Computed values

According to DFT-PBEsol, Sb_Sn (site 2 of 2) in PtSn2S3Se3 (P3m1) (1 in 8) (remark: doubtful: the moment doesn't fit the electron count, so bands are partly filled on this k-mesh) has a cell spin magnetic moment of 0.555 μ_B and a maximum local spin moment of 0.085 μ_B.
According to WC, Cu_Cd (site 4 of 5) in HgCd5Se6 (Cm) (1 in 15) (remark: doubtful) has a cell spin magnetic moment of 0.000 μ_B and a maximum local spin moment of 0.000 μ_B.
At the DFT-r2SCAN level, Co_Ti in TiS3 (P21/m) (12.5% Co) shows a cell spin magnetic moment of 1 μ_B and a maximum local spin moment of 1.177 μ_B.
At the DFT-r2SCAN level, Fe_Ir in IrZnF6 (R-3) (1 in 4) shows a cell spin magnetic moment of 9 μ_B and a maximum local spin moment of 4.195 μ_B.
At the r²SCAN+D3(BJ) level, Si_N (next to 2 Ga and 2 In) in ordered In0.4Ga0.4Al0.2N (Cm) (1 in 25) shows a cell spin magnetic moment of 1 μ_B and a maximum local spin moment of 0.204 μ_B.
At the DFT-r2SCAN level, Rb_Ca^0 in CaRb2Cl2I2 (I4/mmm) (35-atom cell) shows a cell spin magnetic moment of 1 μ_B and a maximum local spin moment of 0.157 μ_B.
At the DFT-r2SCAN level, Se_Cl (12-fold site) in SrBa2Cl6 (P-62m) (1 in 36) shows a cell spin magnetic moment of 1 μ_B and a maximum local spin moment of 0.724 μ_B.
At the DFT-r2SCAN level, P_O in MoO2 (Fm-3m) (1 in 32) shows a cell spin magnetic moment of 31 μ_B.
According to PBEsol+U, N_S in GdKS2 (R-3m) (12.5% N) has a cell spin magnetic moment of 27 μ_B and a maximum local spin moment of 6.868 μ_B.
According to DFT-HSE06, V_Rh^0 in RhSrKH6 (F-43m) (36-atom cell) (remark: doubtful) has a cell spin magnetic moment of 0.000 μ_B and a maximum local spin moment of 0.000 μ_B.
At the DFT-r2SCAN level, Cd_Al (site 1 of 2) in ordered In0.5Ga0.5AlS3 (R3) (1 in 6) shows a cell spin magnetic moment of 1 μ_B and a maximum local spin moment of 0.084 μ_B.
According to r²SCAN+rVV10, Mo_Ta in TaScSr2O6 (C2/m) (1 in 4) has a cell spin magnetic moment of 1 μ_B and a maximum local spin moment of 0.566 μ_B.